First-principles data

[rev-vdW-DF2] C adatom on Ir(211) already carrying 3.7 O atoms/nm², slab cell with a surface area of 1.09 nm²: net atoms-in-molecules (AIM) charge of the adsorbate = -0.61 e, work function change upon adsorption, ΔΦ = 0.07 eV, harmonic ν_max of the adsorbate = 597 cm-1
[rev-vdW-DF2] CH2CCH adsorbed on the Al/Sc-terminated Al3Sc(111) surface: net atoms-in-molecules (AIM) charge of the adsorbate = -2.13 e, work function change upon adsorption at one adsorbate per 1.16 nm² = -0.12 eV, harmonic ν_max of the adsorbate = 2964 cm-1
[rev-vdW-DF2] Mo((CH3)3CN)2(NH3) adsorbed on Mo/N-terminated β-Mo2N(001) (remark: the program warned about an electronic state): net atoms-in-molecules (AIM) charge of the adsorbate = -0.62 e, work function change upon adsorption at one adsorbate per 1.62 nm² = -0.97 eV, harmonic ν_max of the adsorbate = 3437 cm-1
[r²SCAN+rVV10] HNMe2 adsorbed on hydroxylated hexagonal La2O3(0001), with 10.0 OH per nm², associative (non-dissociative) adsorption at 0.83 nm⁻² (remark: one of several forms of this termination; the surface is metastable, as it has a lower form; a bond of the surface opens): net QTAIM charge of the adsorbate = -0.01 e, VL shift upon adsorption = 0.04 eV
[r²SCAN+rVV10] AlEt3 adsorbed on Si(110), with one H on each top Si atom, associative (non-dissociative) adsorption at 0.80 nm⁻²: net QTAIM charge of the adsorbate = -0.01 e, VL shift upon adsorption = 0.16 eV
[r²SCAN+rVV10] N2H4 on an initially clean, non-crystalline InGaZnO4 surface, associative (non-dissociative) adsorption at 0.86 nm⁻² (remark: one small patch, and a learned potential made the glass): net QTAIM charge of the adsorbate = 0.17 e, VL shift upon adsorption = -1.35 eV
[rev-vdW-DF2] B adatom on Rh(111) already carrying 13.9 F atoms/nm², slab cell with a surface area of 1.01 nm²: net atoms-in-molecules (AIM) charge of the adsorbate = 0.57 e, work function change upon adsorption, ΔΦ = -0.15 eV, harmonic ν_max of the adsorbate = 564 cm-1
[rev-vdW-DF2] Cu(CF3C(O)CC(CF3)O)(vtms) adsorbed on Al-terminated θ-CuAl2(001), vtms: vinyltrimethylsilane, SiC5H12: net atoms-in-molecules (AIM) charge of the adsorbate = -4.87 e, work function change upon adsorption at one adsorbate per 1.83 nm² = 0.48 eV, harmonic ν_max of the adsorbate = 3013 cm-1
[r²SCAN+rVV10] H2O on beta-Si3N4 (0001) having 6.0 NH2/nm² plus 6.0 NH/nm², associative (non-dissociative) adsorption at 0.67 nm⁻²: net QTAIM charge of the adsorbate = -0.07 e, VL shift upon adsorption = 0.38 eV
[rev-vdW-DF2] adsorbed CH3CNHC on Ru(0001): net atoms-in-molecules (AIM) charge of the adsorbate = -0.62 e, work function change upon adsorption at one adsorbate per 1.02 nm² = -0.91 eV, harmonic ν_max of the adsorbate = 3294 cm-1
[rev-vdW-DF2] atomic O adsorbed on Mo/Si-terminated tetragonal MoSi2(110): net atoms-in-molecules (AIM) charge of the adsorbate = -1.51 e, work function change upon adsorption at one adsorbate per 1.25 nm² = 0.07 eV, harmonic ν_max of the adsorbate = 505 cm-1
[rev-vdW-DF2] Ni(Me-amd)2 adsorbed on Ni-terminated δ-Ni2Si(100) (axes b < a < c) precovered with 6.4 CH3 per nm², 1.57 nm² cell, Me-amd: N,N'-dimethylacetamidinate (remark: the surface itself rearranges; the layer rearranges into a higher form than its reference, and a lower one may exist): net atoms-in-molecules (AIM) charge of the adsorbate = -0.53 e, work function change upon adsorption, ΔΦ = -0.69 eV, harmonic ν_max of the adsorbate = 3061 cm-1
[r²SCAN+rVV10] BF3 adsorbed on α-cristobalite SiO2(101) with 4.9 Si-CH3 per nm², coverage 0.61 per nm², intact: net QTAIM charge of the adsorbate = -0.04 e, VL shift upon adsorption = 0.07 eV
[rev-vdW-DF2] Pt(MeCp)(CH3)3 adsorbed on Si-terminated PtSi(011) (axes b < a < c) precovered with 3.8 N(CH3)2 per nm², slab cell with a surface area of 1.58 nm²: net atoms-in-molecules (AIM) charge of the adsorbate = -0.01 e, work function change upon adsorption, ΔΦ = 0.06 eV, harmonic ν_max of the adsorbate = 3150 cm-1
[rev-vdW-DF2] SiFI2(ads) on NbSi2(10-12) with Si termination (remark: some starts fell apart, so it may be short-lived): net atoms-in-molecules (AIM) charge of the adsorbate = -0.43 e, work function change upon adsorption at one adsorbate per 1.53 nm² = 0.12 eV, harmonic ν_max of the adsorbate = 797 cm-1
[rev-vdW-DF2] CH3CH2CH2C adsorbed on the Al/Ni-terminated NiAl(110) surface: net atoms-in-molecules (AIM) charge of the adsorbate = -1.30 e, work function change upon adsorption at one adsorbate per 0.94 nm² = -0.38 eV, harmonic ν_max of the adsorbate = 3011 cm-1
[rev-vdW-DF2] CH2OH adsorbed on Mo(110): net atoms-in-molecules (AIM) charge of the adsorbate = -0.51 e, work function change upon adsorption at one adsorbate per 1.12 nm² = -0.46 eV, harmonic ν_max of the adsorbate = 3542 cm-1
[r²SCAN+rVV10] AlMe2Cl adsorbed on fluorinated bixbyite In2O3(111), with 3.4 bridging F per nm², coverage 0.56 per nm², intact (remark: at best metastable, as a reacted form is lower in r2SCAN+rVV10): net QTAIM charge of the adsorbate = 0.15 e, VL shift upon adsorption = 0.13 eV
[r²SCAN+rVV10] Mo(CO)6 adsorbed on bare InP(110), coverage 0.68 per nm², intact: net QTAIM charge of the adsorbate = -0.06 e, VL shift upon adsorption = -0.40 eV
[rev-vdW-DF2] Ti(N(CH3)2)Cl adsorbed on Al-terminated γ-TiAl(110): net atoms-in-molecules (AIM) charge of the adsorbate = -0.48 e, work function change upon adsorption at one adsorbate per 1.37 nm² = -0.33 eV, harmonic ν_max of the adsorbate = 2992 cm-1
[r²SCAN+rVV10] HCN adsorbed on hydroxylated α-Al2O3(0001), with 15.3 bridging OH per nm², coverage 0.73 per nm², intact: net QTAIM charge of the adsorbate = -0.04 e, VL shift upon adsorption = 0.78 eV
[r²SCAN+rVV10] MeOH adsorbed on 4H-SiC(0001), with one OH on each top Si atom, associative (non-dissociative) adsorption at 1.02 nm⁻² (remark: an idealized termination): net QTAIM charge of the adsorbate = 0.02 e, VL shift upon adsorption = -0.20 eV
[r²SCAN+rVV10] TiCl4 adsorbed on a freestanding MoS2 monolayer with one S vacancy per 16 top-layer S sites, associative (non-dissociative) adsorption at 0.72 nm⁻²: net QTAIM charge of the adsorbate = -0.02 e, VL shift upon adsorption = -0.01 eV
[r²SCAN+rVV10] SF6 adsorbed on hydroxylated rutile SnO2(110), with 4.7 terminal OH and 4.7 bridging OH per nm², coverage 0.78 per nm², intact: net QTAIM charge of the adsorbate = -0.02 e, VL shift upon adsorption = 0.00 eV